Relaxed structures from a DFT study of these cases:
- bulk polar (Pca21) Hf0.5Zr0.5O2; ordered alloy, stress-free
- bulk fcc Ir; stress-free
- a shorted capacitor of polar (Pca21) Hf0.5Zr0.5O2 (111) between Ir(111) electrodes; 6 cation planes thick, ordered alloy, fcc Ir strained to fit the film, abrupt single-domain model

They can include metastable forms, forms that only their symmetry keeps from distorting, and reference structures, such as a clean host or a free molecule. Many lattices were held, and may come from another functional. Learned potentials proposed many of the starting structures, and made any amorphous part.

A periodic stack of film and electrode (12 Hf, 35 Ir, 47 O and 12 Zr atoms), relaxed in r2SCAN+rVV10 with its third lattice vector free:
106
Lattice="-3.4862 6.227 0 -7.2698 0 0 -2.9237 -1.5789 29.127" pbc="T T T"
Hf -8.86 3.128 0.04
O -3.366 2.031 0.541
O -6.964 2.875 0.827
O -0.481 0.246 1.568
O -4.678 3.656 1.923
O -3.336 -0.029 2.014
O -9.12 3.434 2.086
Hf -3.496 2.049 2.67
O -5.419 1.142 2.788
Zr -7.189 2.1 2.754
Hf -5.118 5.345 2.944
Zr -8.584 5.324 3.026
O -6.911 4.091 3.443
O -1.668 1.28 3.622
O -10.46 5.105 3.809
O -4.025 2.51 4.581
O -8.053 5.815 4.916
O -6.777 2.118 4.989
O -5.327 5.364 5.092
O -8.914 3.306 5.59
Hf -6.948 4.125 5.659
Zr -3.456 4.23 5.744
Zr -8.634 1.187 5.817
Hf -5.119 1.271 5.964
O -6.907 0.014 6.362
O -3.171 1.013 6.744
O -5.182 3.348 6.67
O -7.536 4.64 7.527
O -8.035 1.758 7.788
O -10.263 4.243 7.915
O -5.309 1.234 8.073
O -5.135 5.43 8.509
Hf -6.984 0.045 8.588
Zr -3.463 0.109 8.705
Zr -4.844 3.312 8.799
Hf -8.603 3.378 8.888
O -3.111 2.126 9.31
O -8.689 5.461 9.63
O -6.657 3.145 9.704
O -7.576 0.561 10.458
O -4.207 3.925 10.702
O -2.994 0.098 10.856
O -8.782 3.353 11.027
O -5.137 1.314 11.466
Hf -3.191 2.158 11.503
Zr -6.97 2.213 11.642
Zr -8.318 5.4 11.741
Hf -4.804 5.484 11.88
O -6.543 4.23 12.294
O -8.737 1.35 12.589
O -10.121 5.373 12.674
O -3.887 2.843 13.251
O -4.089 -0.166 13.641
O -6.558 2.205 13.78
O -1.478 -0.716 14.051
O -8.577 3.562 14.271
Hf -6.696 4.3 14.486
Hf -4.832 1.399 14.638
Zr -10.443 4.284 14.638
Zr -8.277 1.303 14.698
O -6.416 0.146 15.222
O -10.195 1.75 15.326
O -5.012 3.394 15.383
Ir -5.829 0.554 17.263
Ir -7.253 5.013 17.323
Ir -8.41 -0.297 17.42
Ir -3.129 1.48 17.364
Ir -7.828 2.384 17.372
Ir -5.195 3.289 17.407
Ir -9.84 4.162 17.437
Ir -4.245 0.301 19.503
Ir -6.265 2.058 19.526
Ir -6.856 -0.59 19.604
Ir -8.889 1.201 19.573
Ir -10.933 2.961 19.561
Ir -8.296 3.87 19.603
Ir -5.715 4.733 19.57
Ir -5.313 -0.87 21.798
Ir -9.974 0.017 21.773
Ir -7.334 0.918 21.784
Ir -4.721 1.795 21.764
Ir -9.368 2.676 21.794
Ir -6.755 3.578 21.794
Ir -11.403 4.462 21.779
Ir -8.409 -0.255 23.926
Ir -3.777 -1.175 23.993
Ir -5.775 0.635 24.014
Ir -10.463 1.51 24.034
Ir -7.811 2.388 24.015
Ir -5.201 3.278 23.993
Ir -9.864 4.167 24.024
Ir -9.453 -1.407 26.089
Ir -6.884 -0.518 26.166
Ir -4.232 0.304 26.199
Ir -8.88 1.191 26.187
Ir -6.268 2.136 26.244
Ir -10.927 3.006 26.217
Ir -8.32 3.847 26.236
O -4.312 -0.215 28.266
O -11.001 3.172 28.338
O -6.196 2.546 28.445
O -8.367 3.536 28.524
Zr -6.427 -1.363 28.659
Hf -6.394 4.574 28.712
Zr -8.05 1.437 28.991
O -8.426 -0.703 29.088
